First-principles data

crystal, case, method, remark, core-level C 1s binding-energy shift (relative to C bonded to O and Ru in gaseous RuCpEt(CO)2) [eV]
amorphous SiO2 with 4.1 OH groups/nm², "C atom (in a molecule with no bond to the surface; bonded to O and Ru; one of 2 alike) of intact adsorbed RuCpEt(CO)2, coverage 0.69 per nm²", HSE06 ΔSCF on r2SCAN+rVV10 geometries, "not checked against measurements; one small patch, and a learned potential made the glass; the surface is metastable, as it has a lower form", -0.52